Computed values

With r2SCAN, we obtain for hexagonal SrCu2Al3 (P6/mmm) a bulk modulus K of 83 GPa. Calculations on cubic V3Ru4Si (Im-3m) with r2SCAN yield a bulk modulus K of 260 GPa. Calculations on monoclinic MgBe2Te3 (Cc) with r2SCAN yield a bulk modulus K of 50 GPa. Calculations on monoclinic Al4GeO8 (C2/m) with r2SCAN yield a bulk modulus K of 193 GPa. With r2SCAN, we obtain for monoclinic Na2CeO3 (C2/c) a bulk modulus K of 69 GPa. Calculations on tetragonal Ba3Nb2S7 (I4/mmm) with r2SCAN+rVV10 yield a bulk modulus K of 77 GPa. Calculations on orthorhombic Li2CdSnS4 (Pmn2_1) with r2SCAN yield a bulk modulus K of 39 GPa. Calculations on tetragonal Nb21S8 (I4/m) with r2SCAN yield a bulk modulus K of 192 GPa. With r2SCAN, we obtain for tetragonal FeAu (P4/mmm) a bulk modulus K of 159 GPa. Calculations on tetragonal ScPd7As2 (I4/mmm) with r2SCAN yield a bulk modulus K of 154 GPa. With r2SCAN, we obtain for Zr6ZnGa (Pm-3) a bulk modulus K of 103 GPa. Calculations on Cd31TiO16Te16 (C2) with r2SCAN yield a bulk modulus K of 64 GPa. Calculations on orthorhombic TaCuGa (Cmcm) with r2SCAN yield a bulk modulus K of 191 GPa. With r2SCAN+rVV10, we obtain for orthorhombic YWN2 (Pnma) a bulk modulus K of 250 GPa. Calculations on monoclinic SbAs3Se6 (P2_1/m) with r2SCAN+rVV10 yield a bulk modulus K of 27 GPa. Calculations on monoclinic Cd2Sn2As3N (C2) with r2SCAN+rVV10 yield a bulk modulus K of 69 GPa. With r2SCAN, we obtain for monoclinic Sr7Mg16CrO24 (Cm) a bulk modulus K of 118 GPa. With r2SCAN, we obtain for trigonal ordered Ge0.5Si0.5O2 (P3_121) a bulk modulus K of 42 GPa. Calculations on RhSb2 (P21/c) with r2SCAN yield a bulk modulus K of 114 GPa. With r2SCAN, we obtain for monoclinic PbIn2S4 (C2/m) a bulk modulus K of 54 GPa. Calculations on hexagonal Ho3GeSi4 (P-62c) with PBEsol yield a bulk modulus K of 93 GPa. Calculations on Zr3Ru4In (Im-3m) with r2SCAN yield a bulk modulus K of 194 GPa. Calculations on Mg3TiIn8Sn4As16 (I-4m2) with r2SCAN+rVV10 yield a bulk modulus K of 58 GPa. With r2SCAN+rVV10, we obtain for tetragonal In4As3S (I-42m) a bulk modulus K of 53 GPa.